Computed values

compound & symmetry & functional & B$_0$ [GPa] \\
\hline
tetragonal CdLi$_6$O$_4$ & P4$_2$/nmc, No. 137 & DFT (PBE) & 79 \\
Ga3PAsSb & Imm2 & PET-OMAD-S+D3(BJ) (machine-learned potential) & 68 \\